First-principles data

Task: estimate the PBE+U result for tetragonal Sr<sub>2</sub>FeSb<sub>2</sub>O<sub>6</sub> (I4/mmm).
Answer: largest local spin magnetic moment μ<sub>spin</sub> 4.160 Bohr magnetons

Q: What does PBE give for La2ScTiO6 (P4/mmm) (at 2 GPa) (remark: doubtful)?
A: The largest local spin magnetic moment μ<sub>spin</sub> is 0.243 Bohr magnetons.

Q: What does revPBE give for tetragonal chromium nitride (CrN) (I4/mmm) (uniaxial strain ε = +1% along [001])?
A: The largest local spin magnetic moment μ<sub>spin</sub> is 2.151 Bohr magnetons.
When unstrained CrN (NaCl type) is measured, the ordered moment is 2.4 μB (for Cr, low temperature, neutron diffraction).

Q: What does PBE+U give for Cd2Ni2Ta2O9 (P-3c1)?
A: The largest local spin magnetic moment μ<sub>spin</sub> is 1.800 Bohr magnetons.

Task: estimate the LDA+U result for LiCaVF6 (P-31c) (on the lattice of LiCaInF6).
Answer: largest local spin magnetic moment μ<sub>spin</sub> 1.822 Bohr magnetons

Task: estimate the r2SCAN result for RbBaCrO3 (Cmce).
Answer: largest local spin magnetic moment μ<sub>spin</sub> 2.830 Bohr magnetons

Task: estimate the r2SCAN result for MnZnFe4O8 (F-43m).
Answer: largest local spin magnetic moment μ<sub>spin</sub> 4.270 Bohr magnetons

Task: estimate the PBE+U result for orthorhombic Eu<sub>12</sub>Rh<sub>5</sub>Sb (Immm).
Answer: largest local spin magnetic moment μ<sub>spin</sub> 6.810 Bohr magnetons